DFT results

Crystal; Symmetry; Case; Method; Remark; Result; measured
HfZr2SiO8; P-4m2, #115; -; MACE-MPA-0 (machine-learned potential); -; frequency of the lowest Γ-point optical mode (negative values denote imaginary frequencies) -223.2 cm-1; -
ScVSi2; Pmc21, #26; -; GGA-PBEsol; -; atomic volume 15.0 Å³/atom; -
ordered Mg0.75Zn0.25O; Pm-3m, #221; +2.4% uniaxial deformation along [111], cell otherwise fixed; LDA+U; -; calculated bandgap energy 2.65 eV; -
ordered YSc0.5Al0.5N2; P2/m, #10; -; PET-OMAD-S+D3(BJ) (machine-learned potential); without LO-TO splitting; highest-frequency Γ mode without LO–TO splitting 665 cm-1; -
BaSr2Hf3O9; P-3m1, #164; in the unit cell of BaSr2Ti3O9; r²SCAN; -; conduction-band effective mass 0.43 m₀; -
BiIn2SbTe6; R3m; +1% biaxial strain in the (001) plane; PBE+D3(BJ); -; relative change in the (001) interplanar spacing -1.369 %; -
FeCoPtNi; Pmmm, #47; (010) biaxial strain, ε = +1.6%; EAM (force field); -; atomic volume 11.8 Å³/atom; -
TaCoNi2Al2; Amm2, #38; -; GGA-PBEsol; -; electronic density of states near the Fermi level (within about 0.2 eV) 0.563 states/eV per atom; -
SnPtS2Se2; P2/m, #10; -; MACE-MPA-0+D3(BJ) (machine-learned potential); -; bulk modulus B0 54 GPa; -
ordered AsSeBr0.25Cl0.25I0.5; -; two-dimensional structure, uniaxially strained by +0.75% along a shortest lattice vector; HSEsol; doubtful: the k-points may have missed a band edge, or a crossing of bands; calculated bandgap energy 1.86 eV; -
NiZnMn4O8; C2/m, #12; -; PBE+U; -; magnetization M 0.14 μB per atom; -
ordered Ge1.5Si1.5N4; R3, #146; (0001) biaxial strain, ε = -2.4%; GGA-PBEsol; -; "cell parameter a 9.183 Å; unit-cell parameter c 5.853 Å; volumetric mass density 4.827 g/cc; average distance from each atom to its closest neighbor 1.752 Å; minimum distance from N to its nearest neighbors 1.724 Å; distance from nitrogen to the furthest atom in its first coordination sphere 1.852 Å"; -
NbPtS4; C2/m, #12; -; PBE+D3(BJ); -; "minimum distance from Nb to its nearest neighbors 2.452 Å; distance from niobium to the furthest atom in its first coordination sphere 2.475 Å"; -
hexagonal La2O3; P-3m1, #164; under uniaxial strain of +2% in the [1-100] direction; r2SCAN+D3(BJ)-ATM; doubtful; hole conductivity effective mass (directional harmonic mean) 1.465 m₀; -
ordered W0.5Mo0.5N; Pmm2, #25; -; PET-OMAD-S (machine-learned potential); -; heat of formation -0.42 eV atom⁻¹; -
Hf2CSi; Pmmn, #59; -; SCAN; -; electronic density of states near the Fermi level (within about 0.2 eV) 0.230 states/eV per atom; -
TiAs; P63/mmc, #194; initial space group P63/mmc; LDA; -; "electronic density of states near the Fermi level (within about 0.2 eV) 0.472 states/eV per atom; arithmetic mean of the Voigt and Reuss shear moduli 83.20 GPa; Young's modulus (Voigt–Reuss–Hill average) 208.2 GPa; elastic stiffness constant C11 211.4 GPa; elastic stiffness constant C12 89.86 GPa; elastic stiffness constant C13 106.6 GPa"; -
ordered In0.4Ga0.4Al0.2P; C2, #5; C2-ordered; GGA-PBEsol; doubtful: it relaxed to a cell whose proportions differ from the given one's by over 8%; heat of formation -0.34 eV atom⁻¹; -
CsCl-type ZnLa; -; -; r²SCAN; -; "elastic stiffness constant C44 37.10 GPa; Poisson's ratio (Voigt–Reuss–Hill average) 0.267; polycrystalline longitudinal sound velocity 3.651 km/s; polycrystalline shear wave velocity 2.059 km/s; Debye temperature derived from elastic moduli 228.8 K"; -
Pb3ZrTi2O9; P4mm, #99; -; LDA; -; "cell parameter a 3.930 Å; unit-cell parameter c 12.35 Å; volumetric mass density 8.292 g/cc; average distance from each atom to its closest neighbor 2.037 Å; minimum distance from O to its nearest neighbors 1.771 Å; distance from oxygen to the furthest atom in its first coordination sphere 2.166 Å"; -
ScNbO4; P-4m2; -; SevenNet-0 (machine-learned potential); without LO-TO splitting; highest-frequency Γ mode without LO–TO splitting 625 cm-1; -
TiSeTe; -; two-dimensional structure, in the unit cell of MoSeTe; GGA-PBEsol; -; calculated bandgap energy 0.00 eV; -
ordered Al0.5Ga0.5P; R3m, #160; -; GGA-PBE; without LO-TO splitting; highest-frequency Γ mode without LO–TO splitting 426 cm-1; -
Cd5HgS6; P3m1, #156; under +1.12% shear between [0001] and [11-20]; GGA-PBEsol; -; "hole conductivity effective mass (directional harmonic mean) 0.269 m₀; strain energy 0.140 meV/atom; shear stress component 0.164 GPa"; -
ScTaO4; P-4m2, #115; -; rev-vdW-DF2; -; heat of formation -3.28 eV atom⁻¹; -
ordered ScGa0.5Al0.5S3; Cm, #8; -; mBJ; -; conduction-band effective mass 0.59 m₀; -
LuYTa2O8; C2, #5; -; PBE0+D3(BJ); -; calculated minimum direct band gap 6.575 eV; -
GeF2; P41212, #92; -; GGA-PBEsol; -; calculated bandgap energy 3.86 eV; -
TiNbAlC; P-6m2, #187; (0001) biaxial strain, ε = +1%; TPSS; -; "electronic density of states near the Fermi level (within about 0.2 eV) 0.348 states/eV per atom; strain energy 2.700 meV/atom; average in-plane stress (tensile positive) 3.357 GPa"; -
paraelectric hexagonal YMnO3; -; (10-10) biaxial strain, ε = -1%; GGA-PBE; -; "maximum site-projected spin moment 3.602 μB; strain energy 1.523 meV/atom; average in-plane stress (tensile positive) -2.129 GPa"; unstrained YMnO3 (hexagonal YMnO3 type, P63cm): ordered moment = 3.5 μB (for Mn, neutron diffraction)
Tm3FeB5C2; Cmcm, #63; -; GGA-PBE; 4f levels left out; calculated band gap on the k-point mesh, which may exceed the true gap (0 if below 0.1 eV) 0.00 eV; -
Si2GeN4; P21/m, #11; under uniaxial strain of -1% in the [010] direction; GGA-PBE; -; hole conductivity effective mass (directional harmonic mean) 1.146 m₀; -